Simulation summary

Sc₃As₂S(010) surface (space group Immm), 5.3 Å thick film; HSE03 (remark: doubtful: it includes the strain energy of another functional's geometry); surface energy: 0.7 J/m2
Ru₄FeIr₄ intermetallic (space group I4/mmm), (100) face, 8.0 Å thick film; r2SCAN; surface energy: 3.1 J/m2
Ti6CoCu5 (space group Cmm2), (010) surface, 19.4 Å film; PBEsol; surface energy: 1.9 J/m2
MgSc₂Hf intermetallic (space group P4/mmm), (110) face, 4.5 Å thick film; r2SCAN; surface energy: 1.2 J/m2